hexagonal ordered Sn0.5Ge0.5 (space group P-6m2), +1% (11-20) biaxial strain by PET-OMat-S (machine-learned potential) -> energy relative to the unstrained cell 1.759 meV/atom, mean in-plane stress, positive in tension 0.922 GPa